Calculated properties

- ZrNiAl₂ (#166): r²SCAN spectral reflectance R(λ) at 450 nm 52 %, spectral reflectance R(λ) at 550 nm 49 %, spectral reflectance R(λ) at 633 nm 49 %, spectral reflectance R(λ) at 650 nm 49 %